We ran PET-OMat-S+D3(BJ) (machine-learned potential) on barium tungsten selenide (BaWSe4) in I4_1/amd (-2% biaxial strain in the (001) plane) and found that its E_strain is 4.633 meV per atom and its mean biaxial stress (tension positive) is -1.121 GPa.
When hexagonal zinc telluride in P6_3mc (+1.5% uniaxial strain along [0001]) is calculated with PBEsol, the E_strain is 1.361 meV per atom and the uniaxial stress (tension positive) is 1.305 GPa.
When titanium(IV) selenide in Pbcn (-0.8% biaxial strain in the (001) plane) is calculated with rMS-RPBEl, the E_strain is 1.223 meV per atom and the mean biaxial stress (tension positive) is -0.867 GPa.
When 2H-carborundum (+1% uniaxial strain along [11-20]) is calculated with GFN1-xTB (tight binding), the E_strain is 1.229 meV per atom and the uniaxial stress (tension positive) is 3.475 GPa.
We ran r2SCAN+D4 on Rb4SeTe in R-3m (-3.6% biaxial strain in the (11-20) plane) and found that its E_strain is 8.786 meV per atom and its mean biaxial stress (tension positive) is -0.853 GPa.
We ran SevenNet-l3i5+D3(BJ) (machine-learned potential) on pyrite-type GeN2 (+1.5% biaxial strain in the (001) plane, other dimensions held) and found that its E_strain is 6.736 meV per atom and its mean biaxial stress (tension positive) is 7.738 GPa.
We ran r2SCAN on calcium magnesium selenide (CaMgSe2) in P4/mmm (-0.5% biaxial strain in the (100) plane) and found that its E_strain is 0.483 meV per atom and its mean biaxial stress (tension positive) is -0.616 GPa.
We ran PBEsol on ordered KTa0.5Nb0.5O3 in Imm2 (-1% biaxial strain in the (010) plane) (remark: doubtful: the cell's symmetry or starting geometry may have kept it from a lower structure) and found that its E_strain is 2.638 meV per atom.